DFT results

[HSE06 hybrid DFT] Ga7P6As (Cm), Se_P defect (site 1 of 6), 1/12 substitution (remark: doubtful: the k-mesh, or the interpolation on it, may be too coarse): calculated widest DOS gap near the Fermi level E_F = 1.900 eV
[HSE06 hybrid DFT] Ba6PdAg5 (C2/m), neutral Pd interstitial, 36-atom cell, from the pure elements (remark: doubtful: it includes the strain energy of another functional's geometry): formation energy = -0.4 eV
[HSE06 hybrid DFT] TaMo(1 1 0) slab (I4/mmm), t_film = 4.8 Å: electronic DOS in a window of about ±0.2 eV centered on the Fermi energy = 0.725 states/eV per atom
[r2SCAN meta-GGA] Ba2YHfO6 (Fm-3m), Mo_Hf defect, 1/4 substitution (remark: doubtful): electronic DOS in a window of about ±0.4 eV centered on the Fermi energy = 0.554 states/eV per atom, total spin moment m_s of the cell = 1.966 Bohr magnetons
[LAK] Y2SiS (I41/amd): E_f = -1.6 eV atom⁻¹
[r2SCAN meta-GGA] Ir2CuZn5 (I4/mmm), Rh substituting for Ir, 1 in 8: electronic DOS in a window of about ±0.4 eV centered on the Fermi energy = 0.322 states/eV per atom
[PET-MAD-S 1.6 (machine-learned potential)] BaPtSn3 (I4mm), Sb_Sn defect (8-fold site), 1/15 substitution: substitution energy E_sub = 0.0 eV
[DFT (PBEsol)] lithium zinc phosphate (I-4): c13 = 59.54 GPa, c33 = 93.70 GPa, c44 = 40.61 GPa, isotropic Poisson ratio (VRH) = 0.314, aggregate compressional wave velocity V_P = 5.591 km/s, S-wave velocity of the polycrystalline material = 2.912 km/s
[HSE12] LaZrPd2Sb2, (11-20) slab, about 9 Å thick, orientation given in the ordered crystal's axes, with gadolinium in place of the outermost lanthanum (remark: doubtful: this k-mesh is coarse for a metal): workfunction = 4.1 eV
[DFT (PBEsol)] La2PtAs2 (P63/mmc): volume = 25 Å3/atom
[r2SCAN meta-GGA] UCu2P2(11-20) slab (P-3m1), t_film = 3.8 Å: calculated band gap = 0.0 eV
[DFT-LDA] TiMo3Se3Te5 (P1), Ti_Mo^{×} defect (next to 1 Se and 5 Te), periodic cell with 24 atoms: electronic DOS in a window of about ±0.4 eV centered on the Fermi energy = 0.662 states/eV per atom